First-principles data

ZnGeN2 (space group R3m), (11-20) surface, 6.4 Å film
functional: LDA
computed band gap: 0.72 eV
measured: bulk ZnGeN2 (Pna21): band gap 3.2 eV

3R-MoS₂, 2D slab, layer count 1
functional: PBE0@PBE
computed band gap: 2.96 eV